Computed values

At the r²SCAN+rVV10 level, a rearranged, initially bare monoclinic ZrO$_2$(001) surface at an adsorbed HCl coverage of 11.2 nm⁻² (in-plane supercell area: 1.07 nm2) (remark: a rebuilt layer, which a real surface needn't reach; from a provisional projection) shows a H-O ICOHP (avg.), added H attached to 1 O of -9.02 eV and an avg. H-O bond order from ICOBI, added H on 1 O of 0.73.
According to r²SCAN+rVV10, hydroxylated cubic bixbyite Y$_2$O$_3$(111) (initial bridging OH density 3.1 nm⁻²) at an adsorbed HCl coverage of 1.0 nm⁻² (in-plane supercell area: 1.94 nm2) (remark: a rebuilt layer, which a real surface needn't reach; from a provisional projection) has a H-O ICOHP (avg.), added H attached to 1 O of -9.35 eV and an avg. H-O bond order from ICOBI, added H on 1 O of 0.82.